Calculated properties

* Ba8Zn2In3 intermetallic (P2/m, monoclinic): r2SCAN calculated bandgap energy 0.0 eV
* Mo3Ga8 intermetallic (C2/m, monoclinic): r2SCAN volume-specific absorption cross-section σ_abs/V of a small sphere in H₂O (400–700 nm) 5.8 μm²/μm³, volume-specific absorption cross-section σ_abs/V of a small sphere in H₂O (700–1350 nm) 1.7 μm²/μm³
* TaNiCuAl intermetallic (F-43m, cubic): r2SCAN average QTAIM atomic volume of Ta 14.4 Å^3, average QTAIM atomic volume of Ni 16.4 Å^3, average QTAIM atomic volume of Cu 15.2 Å^3, average QTAIM atomic volume of Al 7.8 Å^3
* yttrium scandium aluminum sulfide (Y2ScAlS6) (R3, rhombohedral): r2SCAN shortest Al–S distance 2.41 Å, shortest Sc–S distance 2.54 Å, shortest Y–S distance 2.69 Å